Simulation summary

tin-doped InAs (F-43m) with a dopant concentration of 6.6×10²⁰ atoms/cm³ (3.7% of the indium replaced), ordered doping with neutral centers, lattice parameters constrained to undoped r2SCAN+rVV10 values, excluding spin-orbit coupling
functional: HSE06 on r²SCAN geometries
remark: not checked against measurements
dopant scattering potential for electrons (rms matrix element times cell volume, between states 0.60 Å⁻¹ apart and 1.21 eV from the band edge): 190 eV Å³

MoS₂ monolayer on a polar α-In₂Se₃ monolayer, √7×√7 on 2×2 cells, rotated by 19°, the polar layer strained to fit, the polar layer's dipole away from MoS2, which lies on its sixfold side
functional: r²SCAN+rVV10
remark: not checked against measurements
valence band maximum relative to the vacuum above (at 0.31 of the way from Γ to K in the supercell's folded zone): -6.152 eV
share of the valence band maximum on layer 1 from the bottom: 12 %
share of the valence band maximum on layer 2 from the bottom: 88 %
conduction band minimum relative to the vacuum above (at Γ in the supercell's folded zone): -5.702 eV
share of the conduction band minimum on layer 1 from the bottom: 82 %
share of the conduction band minimum on layer 2 from the bottom: 18 %

gaseous Zn(NEtMe)⁻, singlet, anion of: (ethylmethylamido)zinc
functional: ωB97X-D3(BJ)
Zn-N distance: 2.054 Å

MgCu2-type HfMo₂
functional: RPBE
remark: not checked against measurements
ballistic conductance per area (across the (001) plane): 0.608 ×10¹⁵ S/m²
ballistic conductance per area (across the (110) plane): 0.615 ×10¹⁵ S/m²
ballistic conductance per area (across the (111) plane): 0.600 ×10¹⁵ S/m²
ballistic conductance per area (mean over all planes): 0.613 ×10¹⁵ S/m²

reaction (Cp)* → cyclo[CCHCHCHCH]* + H* on Si-terminated MnP-type RhSi(011) (axes b < a < c)
functional: harmonic transition-state theory on r²SCAN+rVV10//rev-vdW-DF2
remark: the same calculation in rev-vdW-DF2 missed its lab check on barriers; the barrier may be too low, as DFT didn't follow the whole path
log10 of the forward rate constant in s⁻¹ (200 °C): 0.2
log10 of the forward rate constant in s⁻¹ (300 °C): 2.4
log10 of the forward rate constant in s⁻¹ (400 °C): 3.9
log10 of the backward rate constant in s⁻¹ (300 °C, per site at unit coverages): 3.7

methylated amorphous SiO2 (a model of SiOCH), with 2.8 Si-CH3 and 1.4 OH per nm², reaction O-H* + HfCp(OMe)3 → O-Hf(C5H5)(OMe)2* + MeOH (HfCp(OMe)3 = (cyclopentadienyl)trimethoxohafnium), 1.45 nm² cell
functional: r²SCAN+rVV10
remark: one patch of a glass that a learned potential made; the slab may have a lower form
length of the new Hf-O bond in the product: 1.97 Å

atomic Cl on the mixed Al/Ir-terminated IrAl(110) surface
functional: optB88-vdW//rev-vdW-DF2
remark: the same calculation in rev-vdW-DF2 missed its lab check
adsorption energy (negative if bound): -3.26 eV
formation energy (against HCl(g) and H2(g)): -1.05 eV

amorphous InGaZnO₄ capped with amorphous SiO₂ (model no. 2), O atom (bonded to 2 Si at 1.62 to 1.64 Å with an angle of 136°; 2.9 Å from the defect's centre; 6.3 Å into the amorphous SiO2 from the interface) at an O vacancy with added NH (charge 0; 6.3 Å into the amorphous SiO2 from the interface) in a stack
functional: PBEsol ΔSCF on HSE06 geometries
remark: atoms' shifts narrowly missed their lab check; one small model of the interface
core-level O 1s binding-energy shift (relative to the same atom without the defect): -0.20 eV
initial-state part of the O 1s shift (relative to the same atom without the defect): -0.13 eV
final-state (screening) part of the O 1s shift (relative to the same atom without the defect): -0.07 eV

gas-phase dissociative ionization e⁻ + Mo(NtBu)2(NMe2) → Mo(NtBu)(NMe2) + NtBu⁺ (rearranged) + 2 e⁻
functional: r²SCAN-D4//ωB97X-D3(BJ)
remark: not checked against measurements
thermochemical threshold energy at 0 K: 10.64 eV

F-covered Mo(110) (3.6 F atoms per nm² on the terrace), etch step *MoO2 + *F → MoO2F(g) (the Mo is an adatom, and takes F from the terrace), cell area 1.12 nm²
functional: RPBE//r²SCAN+rVV10
remark: not checked against measurements; a higher saddle may lie on the way; the open-shell product is less sure
overall barrier (largest rise from any state to a later one, desorption included): 3.45 eV

substitutional Re on the Zr site in freestanding 1T-ZrS₂ monolayer
functional: rev-vdW-DF2
remark: such values missed their lab check
transition level above valence band (0/-1): 1.05 eV
transition level below conduction band (0/-1): 0.09 eV
transition level relative to the vacuum level (0/-1): -5.55 eV
transition level above valence band (-1/-2): 1.43 eV
transition level below conduction band (-1/-2): -0.29 eV
transition level relative to the vacuum level (-1/-2): -5.16 eV

NiSi (Pnma), MnP-type structure, axes b < a < c, in biaxial tension in (100), equal strains in the plane, free along its normal
functional: r²SCAN
stiffness of the softest long-wavelength acoustic wave (at 6% biaxial strain): 27.2 GPa